Compound	Symmetry	Method	Calculated band gap [eV]
trigonal CsRbPdSi2	P3m1	DFT-PBEsol	0.5